Computed values

[PBEsol] diffusion of the Sc self-interstitial along the Σ5 (310)[001] symmetric tilt grain boundary in L12 Al3Sc (remark: not checked against measurements; the defect's lowest form includes an antisite, and might come apart; a path might leave an antisite behind): migration barrier (along [001]) = 1.79 eV, migration barrier (along [1-30]) = 3.11 eV, migration barrier in the easiest direction minus the bulk's = 0.98 eV, migration barrier in the easiest direction minus the bulk's, plus the segregation energy = -2.49 eV
[optB88-vdW//rev-vdW-DF2] reaction Ir(EtCp)(chd)(g) + 13 NH3(g) → Ir(s) + 13 HCN(g) + 43/2 H2(g), chd: 1,3-cyclohexadiene (remark: this method missed its lab check, putting depositions too far uphill): electronic reaction energy = 26.07 eV, reaction free energy with each gas at 1 bar (200 °C) = 7.83 eV, reaction free energy with each gas at 1 bar (300 °C) = 5.07 eV, reaction free energy with each gas at 1 bar (400 °C) = 2.25 eV
[rev-vdW-DF2//r2SCAN+rVV10] BCl₃ adsorption complex on OH-covered amorphous InGaZnO₄, with 6.9 OH groups/nm², molecularly adsorbed at 0.86 per nm² (remark: not checked against measurements; one small patch, and a learned potential made the glass; the surface is metastable, as it has a lower form; a bond of the surface opens): adsorption energy (negative if bound) = -2.04 eV
[RPBE + Boltzmann transport with electron-phonon scattering] B32 CdLi (remark: the same calculation in r2SCAN missed its lab check): phonon-limited resistivity at 295 K = 10.7 μΩ cm, electron mean free path at 295 K, as ρλ over the phonon-limited resistivity = 10.1 nm
[r2SCAN+rVV10] P21/c monoclinic phase of Hf₀.₅Zr₀.₅O₂ with Si dopants occupying 18.8% of cation sites, zero pressure, one Hf₁₃Zr₁₃Si₆O₆₄ SQS (remark: not checked against measurements; the monoclinic phase is strongly distorted): shortest edge of the pseudocubic cell = 5.032 Å, middle edge of the pseudocubic cell = 5.043 Å, longest edge of the pseudocubic cell = 5.332 Å
[r2SCAN+rVV10] a-Al₂O₃ with a surface OH coverage of 7.2 per nm², reaction C6H5S* + H2 → PhSH + H* at a full inhibitor layer of benzenethiol (bound by PhSH + OH* → C6H5S* + H2O; 2.7 per nm²), 1.11 nm² supercell (remark: one patch of a glass that a learned potential made; the reference surface relaxed to a lower form; the slab has a lower form): H-S distance at the transition state (a bond that the reaction forms) = 1.55 Å, H-Al distance at the transition state (a bond that the reaction forms) = 1.74 Å, H-H distance at the transition state (a bond that the reaction breaks) = 1.17 Å, S-Al distance at the transition state (a bond that the reaction breaks) = 2.57 Å, lower bound on the transition state's imaginary frequency = 726 cm-1, zero-point correction to the transition-state energy (relative to the separated reactants) = 0.12 eV
[r2SCAN-D4//ωB97X-D3(BJ)] dissociative electron attachment to gas-phase RhH(PF₃)₃ producing RhH(PF₃)₂⁻ and PF₃ (remark: not checked against measurements): thermochemical threshold energy at 0 K = -0.04 eV
[rev-vdW-DF2] AlN(0001) with three OH and one H₂O per four surface Al atoms (one adsorbate on each), band of the O-H stretch of hydrogen-bonded OH2 bonded to Al (the 3rd highest in wavenumber of 6 such; one mode per cell), cell area 1.0 nm² (remark: not checked against measurements; the slab has an unscreened polarization field): infrared intensity (per cell, field normal to the surface) = 3.8 km/mol
[transition-state theory on ωB97M-V//r2SCAN+rVV10] OH-terminated amorphous SiO₂ (4.1 OH/nm²), reaction O-H* + SiH3(NiPr2) → O-SiH3* + HNiPr2 (first ligand exchange), 1.45 nm² surface cell (remark: r2SCAN+rVV10 missed its lab check on barriers; one patch of a glass that a learned potential made; the products lie above the transition state; the reference surface relaxed to a lower form): log10 of the rate constant of crossing the barrier in s⁻¹ (from the adsorbed state, 100 °C) = 8.8, log10 of the rate constant of crossing the barrier in s⁻¹ (from the adsorbed state, 200 °C) = 9.5, log10 of the rate constant of crossing the barrier in s⁻¹ (from the adsorbed state, 300 °C) = 10.0, log10 of the rate constant of crossing the barrier in s⁻¹ (from the adsorbed state, 400 °C) = 10.3
[r²SCAN] polar o-phase HfO₂ with Si replacing 6.25% of the cations plane by plane, in adjacent cation planes normal to its b axis, uniform P → −P switching, polar ↔ spacer layer conversion, unstressed Hf₃₀Si₂O₆₄ cell (remark: not checked against measurements): switching barrier = 6.8 meV per formula unit, energy of the reversed state relative to the start, with the dopants left in place = 0.2 meV per formula unit, spontaneous polarization (half the charge switched along c) = 30.6 μC/cm²
[HSE06-D3(BJ)//r2SCAN+rVV10] clean Si(001)-(2×1) apart from the reaction site, reaction SiH3* → SiH2* + H* (decomposition of an adsorbed fragment; the group's H moves to a surface Si atom that is three or more bonds from its site, and its Si atom bonds to a surface Si atom that is two bonds from its site) at the two atoms of one dimer (Si-SiH3 and Si-H), 2.36 nm² surface cell (remark: not checked against measurements; a bare dimer is flat rather than buckled in some state): reaction energy = -0.58 eV, reaction energy (to the product, at the best site found) = -0.84 eV
[r²SCAN] initially clean TiN(100) surface with O added to a coverage of 1.4 × 10¹⁴ cm⁻², recoil ejection of TiO from the surface, TiO recoiling as a unit along the outward normal, bound to the surface by 5 Ti–N bonds, its Ti initially 1.66 Å below the uppermost atom, 0.71 nm² supercell at 0 K: mean length of its Ti-N bonds to the surface (before the kick) = 2.29 Å, Ti-O bond length within the group (before the kick) = 1.66 Å, total Bader charge of the group (before the kick) = 0.99 e, Bader charge of the kicked Ti (before the kick) = 1.94 e, mean Bader charge of the N bonded to it (before the kick) = -1.69 e